a-HfO$_2$/ML-WS$_2$, O atom (bonded to 2 Hf at 1.92 to 1.96 Å with an angle of 137°; 4.7 Å from the defect's centre; 6.6 Å into the amorphous HfO2 from the other interface) at an O vacancy (charge 0; 5.2 Å into the amorphous HfO2 from the interface) in a stack by PBEsol ΔSCF on HSE06+D3(BJ) geometries (remark: atoms' shifts narrowly missed their lab check; one small model of the interface) -> O 1s chemical shift from the average binding energy in the bulk-like region of the amorphous HfO$_2$ in the absence of the defect -0.51 eV, O 1s ΔBE (initial-state part, ref. mean BE inside a-HfO$_2$ without the defect) -0.44 eV, core-hole screening part of the oxygen 1s XPS peak shift from the mean position inside the defect-free amorphous HfO$_2$ layer -0.07 eV
amorphous Al$_2$O$_3$ film on amorphous InGa$_3$Zn$_2$O$_8$, O atom (bonded to 1 Al at 1.81 Å, 1 Ga at 1.82 Å and 1 In at 2.24 Å; 1.9 Å from the defect's centre; 0.6 Å into the amorphous InGa3Zn2O8 from the interface) at an O vacancy (charge +2; 0.2 Å into the amorphous InGa3Zn2O8 from the interface) in a stack by HSE06 ΔSCF (remark: atoms' shifts narrowly missed their lab check; one small model of the interface; includes a wider rearrangement of the stack) -> O 1s chemical shift from the average binding energy in the bulk-like region of the amorphous InGa$_3$Zn$_2$O$_8$ in the absence of the defect 0.61 eV
amorphous ternary oxide containing indium and zinc in a mole ratio of 5 to 1, O atom (of a hydroxyl; neighbours In at 2.05 Å (which has 4 O), In at 2.18 Å (6 O); H at 0.978 Å; 0.98 Å from the defect) at interstitial H (charge -1; as a hydroxyl; nearest metals In at 2.7 Å, In at 2.7 Å, In at 2.9 Å, In at 3.3 Å and In at 3.3 Å) by HSE06 ΔSCF on r2SCAN geometries (remark: a learned potential made the glass; metals trap two of the electrons, and in HSE06 such forms are almost never as stable as charge +1; includes a lasting rearrangement of the glass; without the cell's charged background, about 0.2 eV higher per unit of positive charge) -> O 1s XPS binding energy shift vs. the mean over O atoms in the defect-free film 1.59 eV
amorphous ternary oxide containing indium and gallium in a mole ratio of 3 to 1, O atom (neighbours Ga at 1.89 Å (which has 4 O), Ga at 1.93 Å (4 O), In at 2.30 Å (6 O), In at 2.32 Å (5 O)), quenched sample no. 6, free of defects by LAK ΔSCF on r2SCAN geometries (remark: not checked against measurements; a learned potential made the glass) -> O 1s XPS binding energy shift vs. the mean over O atoms in the defect-free film 1.02 eV